Calculated properties

* Al$_{2}$La (Fd-3m), Al vacancy neighboring a N interstitial defect: RPBE (remark: not checked against measurements) formation energy above that of the most favorable N site, at the Al-rich extreme where the formation energy of a native defect falls to zero 1.73 eV, formation energy above that of the most favorable N site, at the La-rich extreme where the formation energy of a native defect falls to zero 0.59 eV, formation energy above that of the most favorable N site, for chemical potentials at the middle of their allowed range 1.16 eV
* germanium (Ge) (Fd-3m), ordered alloy with Se substituting for 1 of 16 Ge atoms, F-43m Ge$_{15}$Se cell, zero net charge, (111)[11-2] shear deformation with all other strains free to relax: r²SCAN true shear stress at a shear strain of 1.4% 0.35 GPa, true shear stress at a shear strain of 3.5% 0.80 GPa, true shear stress at a shear strain of 7% 1.34 GPa, true shear stress at a shear strain of 10.5% 1.86 GPa, true shear stress at a shear strain of 14% 2.36 GPa, true shear stress at a shear strain of 17.5% 2.86 GPa
* gallium(III) nitride (GaN), Ga vacancy neighboring Fe incorporated on the Ga sublattice, ground-state configuration in each charge state: HSE06 (remark: the spin is unsure; not checked against measurements) (0/-1) level relative to the valence band maximum 1.44 eV, pressure coefficient of the (0/-1) transition level relative to the valence band maximum 0 meV/GPa, pressure coefficient of E$_{C}$ − ε(0/-1) 38 meV/GPa
* amorphous oxide with a metal composition of In:Ga:Zn = 2:1:3, O atom (neighbours Zn at 1.94 Å (which has 4 O), Zn at 1.94 Å (5 O), Zn at 2.10 Å (4 O), In at 2.19 Å (6 O)), defect-free, melt-quenched sample 6, broadened by 1 eV, energy scale aligned to the experimental peak of ZnO: r2SCAN with a full core hole (remark: not checked against measurements; a learned potential made the glass) O K-edge absorption cross section at the 1st of 2 peaks 0.78 Mb, O K-edge absorption cross section at the 2nd of 2 peaks 1.11 Mb
* Ru-on-Si substitution at the tetragonal-MoSi$_{2}$(110)/3C-SiC(111) coincidence interface, Si-terminated on the SiC side, 1 solute per 0.71 nm², 4:9 surface unit cell match, twist angle 0.1°, SiC strain -2% and -2.3%: r²SCAN (remark: not checked against measurements; an idealized interface, with no sites tried inside the SiC; may not be fully relaxed) E$_{FS}$^seg, bulk MoSi$_{2}$ substitutional site to MoSi$_{2}$ fracture surface (negative if bound) -3.29 eV
* alpha-quartz silicon dioxide (P3$_{2}$21), Li interstitial defect neighboring C incorporated on the O sublattice, ground-state configuration in each charge state: DD-r2SCAN (remark: not checked against measurements) (0/-1) level relative to the valence band maximum 6.23 eV, pressure coefficient of the (0/-1) transition level relative to the valence band maximum 13 meV/GPa, pressure coefficient of E$_{C}$ − ε(0/-1) 116 meV/GPa
* reaction Al(iPr-amd)(CH3)2* → Al(iPr-amd)(CH3)* + CH3* on Al-terminated NiAl(100), iPr-amd: N,N'-diisopropylacetamidinate: rev-vdW-DF2 (remark: this method missed its lab check) forward barrier E$_{a}$,fwd, referenced to the adsorbed reactant 0.45 eV, energy of the activated complex relative to the reactant in the gas phase -1.80 eV
* a Si dangling bond (backed by one Ge, one O and one Si) near the interface of SiO2 on Si0.5Ge0.5(001) strained to Si, 0.7 Å into the Si0.5Ge0.5 from interface 2, total charge 0, reaction: Si• + HF → Si-F + H: RPBE (remark: one path at one site in one model; the released atom ends up bonded, not free; an end point may not be fully relaxed; the path dips below its end; not checked against measurements) final-state energy, E$_{FS}$, with the bare neutral dangling bond and HF in the gas phase as the energy zero -0.12 eV
* hexagonal lanthanum(III) oxide, Ge incorporated on the La sublattice neighboring Ge incorporated on the La sublattice, charge +1, spin 1/2, about C1 symmetry, nucleus: O with 5 La at 2.42 to 2.82 Å, 3.31 Å from the atom with the most spin, mean of 2 alike: DD-PBE0 on HSE06 geometries (remark: this charge is never the stable one) a$_{iso}$(¹⁷O) -10.0 MHz, anisotropic ¹⁷O hyperfine coupling constant b (A∥ = a + 2b) -3.76 MHz, quadrupolar coupling constant χ of oxygen-17 1.23 MHz, site spin magnetisation (Voronoi-cell integration) 0.030 electrons
* CH$_{4}$ on Al/Cu-terminated η2-CuAl(001) (axis setting b < c < a): detailed balance with unit sticking on rev-vdW-DF2 (remark: this method missed its lab check on binding energies) log10 of the desorption rate constant in s⁻¹ at 200 °C 11.1, log10 of the desorption rate constant in s⁻¹ at 300 °C 11.2, log10 of the desorption rate constant in s⁻¹ at 400 °C 11.2
* a single Ag adatom at an A step (with a square microfacet) of Ru(0001): transition-state theory on PBEsol (remark: the same calculation in r2SCAN+rVV10 missed its lab check on barriers; only a scale, as the barrier is under 3 kT) terrace diffusion hop rate per path at 100 °C 9.4e+10 s⁻¹, terrace diffusion hop rate per path at 250 °C 1.9e+11 s⁻¹, terrace diffusion hop rate per path at 400 °C 2.9e+11 s⁻¹
* gaseous LaCp3, name: tris(cyclopentadienyl)lanthanum: binary-encounter-Bethe (BEB) theory on G0W0 levels//ωB97X-D3(BJ) (remark: not checked against measurements) peak electron-impact total ionization cross section (TICS) 43.1 Å², E(σ$_{max}$) for electron-impact ionization 69 eV
* bridged organosilica glass (SiCOH) with 25% CH$_{2}$ and 75% O bridges (simulated as Si$_{32}$C$_{16}$O$_{48}$H$_{32}$), reaction Si-C + HBr → Si-Br + H-C of one molecule with one Si-C bond, attack at the Si of one SiO3C1 unit, 1.84 Å bond taken as typical, leaving C attached to 2 H and 2 Si at 110°, 110° and 110° to this bond: transition-state theory on r2SCAN+rVV10 (remark: not checked against measurements; the glass is a bond-switching model; may be several orders of magnitude too high; no tunnelling or back reaction) log10(k/s⁻¹) at 25 °C, with the molecule already next to the bond -26.1, log10(r/s⁻¹) for the per-bond rate r at 25 °C and an equilibrium gas pressure of 1 bar -26.2
* bare anatase TiO$_{2}$(101), reaction N2H4 → NHNH2* + H* (dissociative adsorption), A$_{cell}$ = 1.16 nm²: RPBE//r2SCAN+rVV10 (remark: r2SCAN+rVV10 missed its lab check on barriers; a higher saddle may lie on the way) activation energy from the adsorbed state 1.21 eV, E$_{TS}$ relative to the separated reactants 0.58 eV, activation barrier for the reverse reaction 0.26 eV
* polar o-Hf$_{0.5}$Zr$_{0.5}$O$_{2}$ co-doped on the cation sublattice with Mg (6.25%) and Nb (12.5%), all stresses relaxed to zero, one SQS model Hf$_{13}$Zr$_{13}$Nb$_{4}$Mg$_{2}$O$_{64}$, homogeneous (not domain-wall) switching with polar and spacer layers swapped: PBEsol (remark: the same calculation in r2SCAN+rVV10 missed its lab check; real films switch at far lower fields) forward-switching intrinsic E$_{c}$, from the steepest gradient of the energy–polarization path 8.7 MV/cm, intrinsic switching field from the maximum slope of the energy path, backward 9.4 MV/cm
* tetragonal-phase (P4mm) PbTiO$_{3}$ (001) capacitor with a SrO-ended SrRuO$_{3}$(001) lower electrode and a Pd(001) upper electrode, shorted, 17 cation planes thick, ending in TiO2, cubic perovskite SrRuO3 and fcc Pd strained to fit the film, abrupt single-domain model, polarized toward the top interface: r2SCAN+rVV10 (remark: the same calculation in HSE06 missed its lab check; sensitive to spin; a band edge is near the Fermi level in r2SCAN+rVV10, so carriers may spill into the film) electron injection barrier at the electrode from which the polarization points away 1.44 eV, electron Schottky barrier height with polarization pointing toward the interface 0.05 eV, hole SBH at the interface on the tail side of the polarization vector 0.48 eV, hole barrier Φ$_{h}$ at the interface with positive bound polarization charge 1.87 eV
* SiO2 on the polar faces of 4H-SiC (model 2), C atom (bonded to 1 C at 1.68 Å and 4 Si at 1.79 to 1.92 Å; 2.0 Å from the defect's centre; 1.5 Å into the 4H-SiC from the interface at the Si face (0001) of 4H-SiC) at a C dangling bond (backed by three Si, a C adatom over a second-layer C) with added H (charge +2; 0.5 Å into the amorphous SiO2 from the interface at the Si face (0001) of 4H-SiC) in a stack: HSE06 (remark: one small model of the interface; the defect has rebonded away from its first site) q$_{IAO}$(C) in the ground state -0.95 e
* clean W(110), one impact of a neutral 75 eV Ar atom, launched straight down at a 0 K slab, toward a spot 0.1 Å from the highest W atom, on a line 0.10 Å from a top W and 1.48 Å from another W 2.1 Å below the top, depths counted down from the highest host atom, negative values lying above it: r2SCAN molecular dynamics (remark: one trajectory, not a mean) instantaneous separation r between the projectile and its nearest neighbour at 21.7 fs 1.52 angstrom, instantaneous separation r between the projectile and its nearest neighbour at 27.2 fs 2.53 angstrom, instantaneous separation r between the projectile and its nearest neighbour at 32.3 fs 3.49 angstrom, instantaneous separation r between the projectile and its nearest neighbour at 37.3 fs 4.01 angstrom, instantaneous separation r between the projectile and its nearest neighbour at 42.3 fs 4.50 angstrom
* N$_{2}$H$_{4}$ on Cl-precovered Ir(111) (7.8 Cl/nm²), slab cell with a surface area of 1.03 nm²: rev-vdW-DF2 (remark: the layer rearranges into a higher form than its reference, and a lower one may exist; the search may have missed a lower arrangement of the layer) minimum bond length from adsorbed-species nitrogen to surface iridium 2.12 angstrom, maximum N–H bond distance in the adsorbate 1.04 angstrom, internal N-N bond length of the adsorbate 1.47 angstrom
* 4H-carborundum, Ru incorporated on the Si sublattice, 4H polytype, charge +1, spin 1/2, on the hexagonal site of Si, about C1 symmetry, nucleus: Ru with 4 C at 1.95 to 1.97 Å, part of the defect and with the most spin: HSE06 (remark: transition-metal guests' couplings missed their lab check; sensitive to the k-mesh; rough, as it's sensitive to the k-mesh; the orbital term is left out, and may be large) isotropic HFCC of ¹⁰¹Ru 47.6 MHz, dipolar hyperfine coupling T of ruthenium-101 (A∥ = a$_{iso}$ + 2T) 26.1 MHz
* (100) ScF$_{3}$ at the fivefold site, reaction Sc(acnac)2* + F* → Sc vacancy + ScF(acnac)2(g) (acnac = 4-iminopent-2-en-2-olate) at a top Sc atom (originally bonded to 5 F), 1.62 nm² slab cell: rev-vdW-DF2//r2SCAN+rVV10 (remark: not checked against measurements; a state may be metastable; includes a rearrangement of the surface; the vacancy's form may be peculiar to r2SCAN+rVV10) ΔE$_{des}$ of the etch product 3.93 eV
* amorphous In-Ga-Zn oxide (In:Ga:Zn = 3:2:1), In atom (bonded to 6 O at 2.11 to 2.64 Å), defect-free, quenched sample 3: r2SCAN with semicore states (remark: such values missed their lab check, which had only other elements; a learned potential made the glass) ¹¹⁵In NMR quadrupolar coupling parameter C_Q 299 MHz
* one Ti adatom on strained Ag(111) (ε$_{xx}$ = ε$_{yy}$ = +1.5%): transition-state theory on r2SCAN+rVV10 (remark: not checked against measurements; only a scale, as the barrier is under 3 kT) hopping rate per path in the easiest direction at 25 °C 6.2e+11 s⁻¹, hopping rate per path in the easiest direction at 100 °C 7.7e+11 s⁻¹, hopping rate per path in the easiest direction at 250 °C 9.7e+11 s⁻¹, hopping rate per path in the easiest direction at 400 °C 1.1e+12 s⁻¹
* Al3V (I4/mmm), interstitial C next to a vacancy of V, D022 structure: PBEsol + defect scattering theory (remark: not checked against measurements; only the initial slope, as a whole at.% may add far less; may not be converged with the cell's size; probably only metastable against splitting into two defects) average residual resistivity per at.% over crystal directions, dilute limit 415 μΩ cm per at.%
* amorphous InZnO_x (In/Zn = 1/5), O atom (bonded to 1 In and 3 Zn; 2.85 Å from the defect) at an O vacancy holding two H (charge 0; as two H on metals; the missing O was bonded to 4 Zn; nearest metals Zn at 1.7 Å, Zn at 2.0 Å, Zn at 2.1 Å, Zn at 2.6 Å and In at 3.1 Å): r²SCAN (remark: not checked against measurements; a learned potential made the glass; with the core hole its sign may differ) initial-state O 1s core-level binding energy shift relative to the O average in the defect-free film 0.13 eV, ΔE$_{B}$(O 1s, initial state) with respect to the same site in the defect-free cell -0.11 eV
* Pd$_{2}$Al$_{3}$ (P-3m1), suspended (11-20)-oriented film, 0.84 nm in thickness,, 4-layer slab: r²SCAN separation of atomic planes 1 and 2 from the top after relaxation 2.061 angstrom, separation of atomic planes 2 and 3 from the top after relaxation 2.103 angstrom, separation of atomic planes 3 and 4 from the top after relaxation 2.061 angstrom
* (0001)-oriented α-Al$_{2}$O$_{3}$ with its surface hydroxylated to 15.3 bridging OH per nm², C atom (in C2H6AlO; bonded to 3 H and Al) of the adsorbed product of the step O-AlMe2* + H2O2 → O-AlMe(OMe)* + H2O (earlier: AlMe3 monomer binds at O-H and loses Me as CH4), surface coverage 0.73 nm⁻²: PBEsol ΔSCF on r2SCAN+rVV10 geometries (remark: its lab check passed, but had no case like this; the product may have lower forms) C 1s BE (vs. E$_{vac}$ of the adsorbate-free surface, one-point calibration to experiment) 287.87 eV
* Al$_{2}$O$_{3}$-on-GaN heterostructure with (0001) substrate orientation, Al atom (bonded to 4 O at 1.76 to 1.86 Å; 2.1 Å from the defect's centre; 2.2 Å into the amorphous Al2O3 from the interface at the Ga face (0001) of GaN) at an O vacancy with added 2 H (charge +2; 0.9 Å into the amorphous Al2O3 from the interface at the Ga face (0001) of GaN) in a stack: HSE06 ΔSCF (remark: atoms' shifts narrowly missed their lab check; one small model of the interface; the glass has partly ordered; the frozen core made Al's shifts 12% off in test molecules) ΔBE(Al 2p) vs. the interior mean of defect-free amorphous Al$_{2}$O$_{3}$ 1.22 eV
* bilayer of PtSSe (Se-Pt-S from the bottom) on H-MoTe2 in AbA CaB stacking, bottom-up stacking notation, uppercase anions, strained into a commensurate 1×1 cell: LDA (remark: not checked against measurements) calculated band gap 0.8 eV
* β-trisilicon tetranitride, Mg incorporated on the Si sublattice neighboring C incorporated on the N sublattice, charge 0, spin 1/2, on the N site with 3 Si at a mean 1.73 Å, about C1 symmetry, nucleus: Mg with 3 N at 1.90 to 1.92 Å and 1 C at 2.27 Å, part of the defect, 2.27 Å from the atom with the most spin: PBEsol on HSE06 geometries (remark: the isotropic part lacks core polarization) isotropic HFCC of magnesium-25 -4.90 MHz, ²⁵Mg axial hyperfine parameter b (A∥ = a + 2b) -1.94 MHz
* bilayer Al$_{2}$Se$_{3}$ in the α-In$_{2}$Se$_{3}$ structure, fourfold sides facing inward, on the sliding path from AcBbA BcCaB to AcBbA CaAbC stacking, stacking notation starts at the bottom, capitals mark anions: optB86b-vdW (remark: the same calculation in r2SCAN+rVV10 missed its lab check; sensitive to the choice of valence shells) width of a shear stacking boundary according to the Frenkel-Kontorova model 4.70 nm
* hydroxylated (-111) face of monoclinic-phase HfO$_{2}$ bearing 2.3 terminal and 2.3 bridging OH groups per square nanometer, C atom (in C7H11NZr; bonded to 3 H and N; one of 2 alike) of the adsorbed product of the step O-H* + O-Zr(C5H5)(NMe2)2* → (O)2Zr(C5H5)(NMe2)* + HNMe2 (earlier: ZrCp(NMe2)3 binds at O-H and loses NMe2 as HNMe2), surface coverage 0.76 nm⁻²: HSE06 ΔSCF on r2SCAN+rVV10 geometries (remark: its lab check passed, but had no case like this; the product may have lower forms) C 1s BE (vs. E$_{vac}$ of the adsorbate-free surface, one-point calibration to experiment) 290.38 eV